Simulation summary

amorphous Ga-Zn-O with Ga:Zn = 1:1, O atom (bonded to 1 Ga and 2 Zn; 3.72 Å from the defect) at an O vacancy holding one H (charge -1; as H on metal; the missing O was bonded to 1 Ga and 3 Zn; nearest metals Zn at 1.7 Å, Ga at 1.7 Å, Zn at 1.8 Å, Zn at 2.1 Å and Zn at 3.7 Å) by HSE06 on r2SCAN geometries (remark: such values missed their lab check; a learned potential made the glass; it may ionize in a larger cell; metals trap two of the electrons) -> NQCC C_Q for ¹⁷O 6.23 MHz
reaction Mo((CH3)3CN)2Cl2(g) + SiH4(g) → Mo(s) + 2 CH3C(CH2)CH3(g) + SiCl2(g) + 3 H2(g) + N2(g) by CCSD(T) with measured sublimation enthalpies -> ΔrH(298 K) 1.42 eV
fully oxygen-covered TiN(111), with the O adatoms extending the N sublattice and a third of them carrying H, F atom (in C4HF5, which has no bond to the surface; bonded to C; F-C 1.34 Å) of reacted hexafluorobutadiene (split into C4HF5 (with H from the slab, with no bond to the surface) and HF (with H from the slab, with no bond to the surface)), coverage 1.08 per nm² by PBEsol ΔSCF on r2SCAN+rVV10 geometries (remark: not checked against measurements; an idealized termination; other products may be lower; a charge-transfer final state, so the main line may lie higher) -> ΔEB(F 1s) + Φ(adsorbate-free surface), relative to gaseous C4F6 F bonded to C at 1.35 Å -2.91 eV
GaAs(110) with 1 ML of OH on Ga and 1 ML of H on As (1 ML = one per top-layer atom of that element), F atom (in F5W; bonded to W; F-W 1.85 Å; one of 4 alike) of the adsorbed product of the step O-H* + WF6 → O-WF5* + HF, coverage 0.74 per nm² by PBEsol ΔSCF on r2SCAN+rVV10 geometries (remark: not checked against measurements; the surface is metastable, as it has a lower form; the product may have lower forms; less sure, as electrons probably drifted into a level that the hole pulls down) -> chemical shift ΔEb of the fluorine 1s binding energy relative to fluorine bonded to tungsten in WF6 vapour -2.98 eV
baddeleyite-type HfO2, pair made of a carbon atom occupying an oxygen lattice site and a tin atom occupying a hafnium lattice site (CO–SnHf), on the O site with 3 Hf neighbours at a mean 2.08 Å, net spin 0 μB at charge +2 and 1 μB at charge +1, in a metastable form at charge +2 by DD-r2SCAN (remark: a lower electronic state was found; one charge is never the lowest (negative U); the host also self-traps holes; such values missed their lab check) -> vertical transition energy for radiative hole capture, initial charge state +1 1.30 eV, vertical excitation energy from the VBM to the defect level, initial charge state +2 4.01 eV
bare Ru(0001), N atom (bonded to H and 2 C, and to Ru of the surface) of intact adsorbed HNEt2, coverage 0.99 per nm² by r2SCAN on r2SCAN+rVV10 geometries -> ground-state q_Bader(N) -1.12 e, Bader charge of N with the core hole (hole charge included) -1.20 e, extra electrons in the adsorbate's Bader volumes with the core hole relative to the ground state (overestimate of charge transfer) 0.47
reaction TiCpCl3* → TiCl3* + (Cp)* on Si-terminated C54-TiSi2(111) precovered with 17.6 Ti per nm², 1.36 nm² cell by rev-vdW-DF2 (remark: this method missed its lab check on clean surfaces' barriers; DFT didn't follow the whole path; it binds differently on the clean surface) -> coverage-induced shift of the transition-state energy from its clean-surface value, both relative to the gas phase -4.20 eV
Ni substituting for Al at the Σ3 (111)[1-10] symmetric tilt grain boundary in CsCl-type RuAl, 1.62 solute atoms per nm² by DFT-PBEsol -> magnetic moment of the Ni solute 0.00 μ_B
clean β-Ga2O3(010), ordered monolayer of the carboxylic acid C7H6O2 (R-COOH → RCOO* + H*, R = phenyl, H* on a surface anion) by optB88-vdW on rev-vdW-DF2 geometries (remark: this kind of calculation missed its lab check) -> molecular areal density of lowest energy per molecule (candidates 1.46, 2.91 and 4.37) 1.46 molecules/nm²
rutile GeO2 (space group P42/mnm), Al on Ge's site next to Al on Ge's site, charge 0, spin 1, about Cs symmetry, nucleus: O with 3 Ge at 1.89 to 1.90 Å, 4.84 Å from the atom with the most spin, mean of 2 alike by r2SCAN on HSE06 geometries (remark: in a test radical the isotropic part was over 25% off the all-electron value) -> Fermi contact hyperfine coupling a_iso of ¹⁷O -1.95 MHz, ¹⁷O dipolar hyperfine coupling T (A∥ = a_iso + 2T) -3.28 MHz
amorphous In-Ga-Zn oxide (In:Ga:Zn = 3:1:1), Zn atom (bonded to 3 O and 1 H; to 4 O without the defect; 1.69 Å from the defect) at an O vacancy with one H 2.2 Å away (charge -1; as H on metal; the missing O was bonded to 2 In and 1 Zn; the metals nearest to the vacant site are In at 1.6 Å, Zn at 1.7 Å, In at 2.4 Å, Ga at 3.3 Å and In at 3.5 Å) by HSE06 on r2SCAN geometries (remark: such values missed their lab check; a learned potential made the glass; it may ionize in a larger cell; metals trap two of the electrons, and in HSE06 such forms are almost never as stable as charge +1; the sign means little, as η is near 1) -> zinc-67 quadrupolar coupling C_Q -9.6 MHz
Si dangling bond backed by C_2O in the interface region of SiO2 on the 3C-SiC(001) substrate, 0.8 Å into the 3C-SiC from interface 1, total charge +1, reaction: Si-H + H in a bond of the channel → bare Si + H2 by DFT-r2SCAN (remark: one path at one site in one model; the bonds that change differ from those named; the same calculation in HSE06 missed its lab check) -> energy of the initial state relative to the neutral dangling bond alone, H2 in the gas and a hole at the valence edge of 3C-SiC -1.32 eV, energy of the final state relative to the neutral dangling bond alone, H2 in the gas and a hole at the valence edge of 3C-SiC -1.27 eV
fluorinated α-Al2O3(0001), with 15.3 F per nm², ligand transfer F* + SiH2Cl2 → Cl* + SiH2FCl, which hands Cl to a top Al atom (originally bonded to 3 O and 3 F), 1.37 nm² cell by r2SCAN+rVV10 (remark: not checked against measurements) -> adsorption energy E_ads prior to reaction, with negative values for exothermic adsorption -0.27 eV, E_rxn for the most stable form of the surface found, isolated reactants to isolated products 0.70 eV
Al(CH3)3* + PtF6* → Al(CH3)3F* + PtF5* on Pt(111) by rev-vdW-DF2 (remark: this method missed its lab check; a bond is so stretched that an adsorbate may be little more than its pieces; only an estimate, as no saddle converged; the top lies below the separated reactants or products) -> E_act vs. separately adsorbed reactants -0.12 eV
2H-MoTe2, boron atom occupying a molybdenum lattice site (BMo) by DD-RSH-CAM (remark: this charge state isn't settled) -> dNN(B–Te) at q = 0 2.24 Å, displacement of B from the lattice site in charge state 0 0.98 Å, dNN(B–Te) at q = -1 2.24 Å, displacement of B from the lattice site in charge state -1 0.95 Å, dNN(B–Te) at q = -2 2.23 Å, displacement of B from the lattice site in charge state -2 0.89 Å
bare Ni(111), band of the symmetric Mo-O stretch of O bonded to Mo and Ni (one mode per cell) at the reacting site after the step MoO2Cl2 → MoO2Cl* + Cl*, 0.8 nm² cell by rev-vdW-DF2 (remark: the product may have lower forms) -> mean bond distance of the stretching bonds 1.765 Å
amorphous Ga-Zn oxide (Ga:Zn = 2:1), Zn atom (bonded to 4 O; 1.90 Å from the defect) at an O vacancy (charge +2; the missing O was bonded to 2 Ga and 1 Zn; nearest metals Zn at 1.9 Å, Ga at 1.9 Å, Ga at 3.0 Å, Zn at 3.3 Å and Ga at 3.5 Å) by HSE06 on r2SCAN geometries (remark: such values missed their lab check; a learned potential made the glass) -> zinc-67 quadrupolar coupling C_Q 23.4 MHz
GaN(10-10), with one NH2 on each top Ga and one H on each top N, band of the wag of NH2 bonded to Ga (4 modes per cell) at the reacting site before the step N-H* + HfCl4 → N-HfCl3* + HCl, 1.0 nm² cell by DFT-PBEsol (remark: not checked against measurements; rough, from few k-points) -> infrared intensity per cell, sum of the two in-plane polarizations 400 km/mol
OH-terminated α-cristobalite SiO2(101) bearing 4.9 single Si–OH groups per square nanometer, surface O atom (bonded to H and Si, and to Ga of the adsorbate; donating an H bond to O; 0.1 Å below the adsorbate-free surface's top heavy atom) beside the adsorbed product of the step O-GaMe2* + O3 → O-GaMe(OOOMe)* (earlier: GaMe3 binds at O-H and loses Me as CH4), coverage 0.61 per nm² by HSE06 ΔSCF on r2SCAN+rVV10 geometries (remark: its lab check passed, but had no case like this; the product may have lower forms) -> O 1s binding energy (referenced to the vacuum level of the adsorbate-free surface, calibrated to one measured line) 539.44 eV, binding energy offset of the oxygen 1s photoemission peak from the substrate's own peak 1.49 eV
w-AlN, pair made of a magnesium atom occupying an aluminum lattice site and an yttrium atom occupying an aluminum lattice site (MgAl–YAl), in its lowest form at each charge by HSEsol (remark: not checked against measurements) -> minimum principal component of the elastic dipole tensor, charge state -1, Fermi level at the valence band maximum (positive for expansion) 10.0 eV, second-largest principal value of the elastic dipole tensor Pij at q = -1 with the Fermi level at the valence band edge (positive sign for expansion) 29.6 eV, P_max(q = -1, EF = E_VBM), largest eigenvalue of the elastic dipole tensor (positive = expansion) 30.9 eV
B2 Hf1 (space group #191), vacancy-assisted titanium migration, on Hf's site, paired with a vacancy of Hf by HSE06 on r2SCAN geometries (remark: not checked against measurements; a hybrid on so coarse a k-mesh is unreliable in a metal; activation energies built on it missed their lab check) -> activation energy for migration within the (001) plane 6.53 eV
Ga1 In1 O4 Zn1 (space group #160), iridium atom occupying an indium lattice site (IrIn), ordered model, neutral, 1e20 defects/cm³ by HSE06 (partly with r2SCAN force constants) + T-matrix and Boltzmann transport (remark: the same calculation in r2SCAN missed its lab check; the real, disordered material conducts heat much less well) -> lattice thermal conductivity perpendicular to the c axis at 300 K 26.5 W m-1 K-1, c-axis lattice thermal conductivity κL at 300 K 17.1 W m-1 K-1
baddeleyite (ZrO2), pair made of an aluminum atom occupying a zirconium lattice site and a hydrogen interstitial defect (Al_Zr–H_i), charge +1, spin 1/2, about C1 symmetry, nucleus: O with 1 Al at 1.98 Å and 3 Zr at 2.22 to 2.70 Å, 2.47 Å from the atom with the most spin by DFT-HSE06 (remark: a lower, rearranged state exists) -> Fermi contact hyperfine coupling a_iso of ¹⁷O -21.6 MHz, ¹⁷O dipolar hyperfine coupling T (A∥ = a_iso + 2T) -20.0 MHz, spin density integrated over the atom's Voronoi cell 0.120 electrons, s-projected spin magnetization within the atom's PAW sphere 0.004 electrons, local p-channel spin population (PAW-sphere projection) 0.105 electrons
a 4-atom Au cluster on bare rutile TiO2(110), lowest form found, unreacted with the surface by HSE06+D3(BJ)//r2SCAN+rVV10 (remark: the same calculation in r2SCAN+rVV10 missed its lab check; depends on the slab's thickness) -> −E_form per atom of the adsorbed cluster, relative to isolated adatoms (positive = stable) 1.46 eV, Eb = (E_slab + n E_atom − E_cluster/slab)/n 2.27 eV, ΔE of fission into supported clusters of size 2 and 2 0.75 eV